Simulation summary

When MnCrAl2O4Cl4 (Fmm2) is calculated with r2SCAN+rVV10, the volume is 15.3 Å³/atom. We ran r2SCAN meta-GGA on the (100) face of HLaS (P4/nmm, #129) (thickness t = 4.1 Å) and found that its ionization potential is 5.58 eV. We ran DFT (PBEsol) on the (110) face of monoclinic C5Nb6 (C2/m, #12) (thickness t = 4.5 Å) and found that its mean distance to the nearest neighbour is 2.063 Å, its distance between the film's outermost nuclei is 3.437 Å and its shortest distance between two atoms is 2.018 Å. We ran DFT (PBEsol) on the (11-20) surface of ZrTiC2 (R-3m) (6.4 Å film) and found that its work function is 3.36 eV. When Bi3Fe4SbV4 (P-43m, #215) is calculated with r2SCAN meta-GGA, the hole mass (harmonic mean over directions) is 1.028 m_e, the shear modulus (Hill average) is 40.44 GPa, the Young's modulus (Hill average) is 111.8 GPa, the energy of mixing from VFeSb and VFeBi in the F-43m structure is 3.441 meV/atom, the Poisson's ratio (Hill average) is 0.382 and the longitudinal speed of sound in a polycrystal is 4.672 km/s. When carbon substituting for nitrogen (C_N) (site 2 of 4) in GeN4Si2 (P21/m, #11) (1-in-16 replacement) is calculated with r2SCAN meta-GGA, the lattice constant a is 7.773 Å, the lattice constant b is 2.979 Å, the lattice constant c is 7.799 Å, the mean distance from the doped site to its 3 nearest neighbours is 1.814 Å and the change in volume per atom is 1.365 %. When the (0001) face of 4H-germanium (P63/mmc, #194) (film thickness: 13.4 Å, termination: H) is calculated with RPBE, the electron affinity is 3.88 eV. When phosphorus substituting for selenium (P_Se) in a sheet of ordered AlSe0.5S0.5 (1-in-9 replacement) is calculated with MACE-MPA-0 (machine-learned potential), the substitution energy is 1.28 eV. We ran optB86b-vdW on the (110) surface of Ru (Fm-3m) (9.3 Å film) and found that its density of states within about 0.2 eV of the Fermi level is 1.357 states/eV per atom. We ran r2SCAN meta-GGA on ordered Sn3Si6.5Ge10.5Al (Cm, #8) (pair in the close arrangement) and found that its interaction energy of the pair (negative for attraction) is 0.405 eV. When oxygen substituting for phosphorus (O_P) (site 1 of 3) in Al5As3GaP3 (P3m1, #156) (1-in-9 replacement) is calculated with DFT (PBEsol) (remark: doubtful), the net spin moment of the cell is 0.250 μB and the largest spin moment on one atom is 0.027 μB. We ran PW91 on the (100) surface of InBi (P4/nmm) (14.7 Å film) and found that its work function is 4.10 eV. When the (110) face of AlMn2Nb (Fm-3m, #225) (thickness t = 8.5 Å) is calculated with DFT (PBE), the density of states within about 0.2 eV of the Fermi level is 0.915 states/eV per atom, the spin polarisation near the Fermi level is -26.69 % and the largest spin moment on one atom is 2.523 μB. We ran DFT-LDA on LiMnO4V (Cmcm, #63) (remark: not the ground state) and found that its largest spin moment on one atom is 4.238 μB. When lead substituting for indium (Pb_In) in Ag9AuIn2 (P4/mmm, #123) (1-in-4 replacement) is calculated with DFT (PBEsol) (remark: doubtful), the density of states within about 0.4 eV of the Fermi level is 0.301 states/eV per atom. When the (010) surface of Hf3Zr2C5 (Immm) (6.9 Å film) is calculated with DFT (PBEsol), the surface energy is 1.94 J/m2.